formula  system  method  remark  result
transition state of the gas-phase abstraction Cu(P(CH3)3)(acac) + NH2 → Cu(P(CH2)(CH3)2)(acac) + NH3  doublet path; acac: acetylacetonate  ωB97X-D3(BJ)  -  magnitude of the imaginary wavenumber 1139 cm-1; Cu···N separation in the additional bonding contact between the reactants 1.99 angstrom; MBO of the extra Cu–N bond between the two reactants 0.64; Hirshfeld group charge Q of the atoms originating from the first reactant 0.11 e; fragment spin population of reactant 1 0.88
SiH3N(CH3)2 + CF3 → SiH3N(CH2)(CH3) + CHF3 TS (abstraction, gas phase)  doublet path  ωB97X-D3(BJ)  -  magnitude of the imaginary wavenumber 1233 cm-1; Hirshfeld group charge Q of the atoms originating from the first reactant 0.10 e; fragment spin population of reactant 1 0.44
Hf(CH3O)4 + CH3 → Hf(CH3O)3(HCHO) + CH4 TS (abstraction, gas phase)  doublet path  ωB97X-D3(BJ)  -  magnitude of the imaginary wavenumber 1676 cm-1; Hirshfeld group charge Q of the atoms originating from the first reactant 0.03 e; fragment spin population of reactant 1 0.47
the transition state of the gas-phase ligand exchange Ir(acac)(cod) + BCl3 → Ir(cod)Cl + BCl2OC(CH3)(CHC(CH3)(O))  singlet path, step 1 of 2; acac: acetylacetonate, cod: 1,5-cyclooctadiene  ωB97X-D3(BJ)  -  magnitude of the imaginary wavenumber 239 cm-1; Hirshfeld group charge Q of the atoms originating from the first reactant 0.11 e
transition state of the gas-phase reaction Ru(cyclo[CHCHCHCHN])(EtCp) + Si(NH2)4 → Ru(cyclo[CHCHCHCHN])(NH2) + Si(NH2)3(cyclo[C(CH2CH3)CHCHCHCH])  singlet path, step 2 of 2; second reactant: a molecular model of an amino group; surface modeled: silicon nitride  ωB97X-D3(BJ)  -  magnitude of the imaginary wavenumber 109 cm-1; Ru···N separation in the additional bonding contact between the reactants 2.14 angstrom; MBO of the extra Ru–N bond between the two reactants 0.46; Hirshfeld group charge Q of the atoms originating from the first reactant 0.02 e
the transition state of the gas-phase reaction Al(CH3CH(CH3)O)(CH3)2 + Si(OH)3(Si(OH)3) → Al(CH3CH(CH3)O)(Si(OH)3)(CH3) + Si(OH)3(CH3)  singlet path, step 1 of 2; second reactant: a molecular model of an oxygen vacancy, which is an Si-Si bond; surface modeled: silica  ωB97X-D3(BJ)  another of the model's groups binds in the highest saddle, which may lie too low  magnitude of the imaginary wavenumber 175 cm-1; length of the shorter additional bond between the reactants (Al-O) 1.92 angstrom; Al–O Mayer bond order (shorter extra bond linking the reactants) 0.59; length of the longer additional bond between the reactants (Al-O) 1.99 angstrom; Mayer BO (Al-O, longer additional reactant–reactant bond) 0.54; Hirshfeld group charge Q of the atoms originating from the first reactant -0.16 e
the transition state of the gas-phase protolysis Co(CH2CHCH2)(CO)3 + H2O2 → Co(OOH)(CO)3 + CH3CHCH2  triplet path  ωB97X-D3(BJ)  -  magnitude of the imaginary wavenumber 1282 cm-1; Hirshfeld group charge Q of the atoms originating from the first reactant 0.11 e; fragment spin population of reactant 1 1.92
transition state of the gas-phase protolysis Pt(MeCp)(CH3)3 + HBr → Pt(CH3)3Br + MeCpH  singlet path; MeCpH: 1-methylcyclopentadiene  ωB97X-D3(BJ)  -  magnitude of the imaginary wavenumber 121 cm-1; Hirshfeld group charge Q of the atoms originating from the first reactant 0.49 e
transition state of the gas-phase ligand metathesis of Ru(CH3)2Cl2 with Al(CH3)3 yielding Ru(CH3)3Cl and Al(CH3)2Cl  triplet path, step 2 of 2  ωB97X-D3(BJ)  -  magnitude of the imaginary wavenumber 87 cm-1; Ru···Al separation in the additional bonding contact between the reactants 2.53 angstrom; MBO of the extra Ru–Al bond between the two reactants 0.30; Ru···C separation in the additional bonding contact between the reactants 2.59 angstrom; MBO of the extra Ru–C bond between the two reactants 0.28; Hirshfeld group charge Q of the atoms originating from the first reactant -0.06 e
transition state of the gas-phase ligand metathesis of Co(CH2CHCH2)(CO)3 with SiH(CH3)3 yielding CoH(CO)3 and Si(CH2CHCH2)(CH3)3  singlet path  ωB97X-D3(BJ)  -  magnitude of the imaginary wavenumber 200 cm-1; Co···Si separation in the additional bonding contact between the reactants 2.48 angstrom; MBO of the extra Co–Si bond between the two reactants 0.40; Hirshfeld group charge Q of the atoms originating from the first reactant -0.02 e
first-order saddle point of the gas-phase OAT reaction CuI + N2O -> CuOI + N2  singlet path  ωB97X-D3(BJ)  spin-contaminated  magnitude of the imaginary wavenumber 714 cm-1; Cu···N separation in the additional bonding contact between the reactants 2.02 angstrom; MBO of the extra Cu–N bond between the two reactants 0.40; Hirshfeld group charge Q of the atoms originating from the first reactant 0.17 e; absolute value of the total spin population summed over the first reactant's atoms 0.54
the transition state of the gas-phase protolysis RuF5 + (CH3)2NNH2 → Ru(CH3N(CH3)NH)F4 + HF  quartet path  ωB97X-D3(BJ)  -  magnitude of the imaginary wavenumber 551 cm-1; Hirshfeld group charge Q of the atoms originating from the first reactant -0.71 e; fragment spin population of reactant 1 2.12